Compound & Case & Theory & Remark & E$_{abs}$ for electron photoemission to the conduction band from q = -1 (vertical) [eV] & Photon energy of vertical emission on hole capture at charge -1, if radiative [eV] \\
\hline
Si & N$_{Si}$-O$_{i}$ complex, spin magnetic moments of 1 and 0 μB in charge states 0 and -1, respectively & HSE06 hybrid DFT & such energies were too low in their lab check & 0.47 & 0.67 \\